amorphous SiO2 on amorphous InGaZnO4, O atom (bonded to 1 Si at 1.61 Å, 1 In at 2.02 Å and 1 Zn at 2.30 Å; 2.6 Å from the defect's centre; 0.5 Å into the amorphous SiO2 from the interface) at an O vacancy with added F (charge +1; 2.1 Å into the amorphous SiO2 from the interface) in a stack | PBEsol ΔSCF on HSE06 geometries (remark: atoms' shifts narrowly missed their lab check; one small model of the interface; includes a wider rearrangement of the stack; atoms move off their sites) | defect-induced shift in the O 1s binding energy of the same atom: 1.08 eV | initial-state O 1s binding energy shift relative to the same atom in the defect-free structure: 1.32 eV | final-state relaxation contribution to the O 1s BE shift vs. the same atom with no defect: -0.24 eV
fcc Ir Σ3(112)[1-10] symmetric tilt GB with P solute, interstitially segregated, 1.38 solute atoms per square nanometre | PBEsol + Landauer transport (remark: the same calculation in r2SCAN missed its lab check on pure metals' clean boundaries; may not be converged) | additional specific resistance due to the solute: -0.060 fΩ m² | Sharvin-corrected specific resistance: 0.502 fΩ m² | average probability of electron reflection: 50.2 % | conductance per area from the Landauer formula: 1.001 ×10¹⁵ S/m²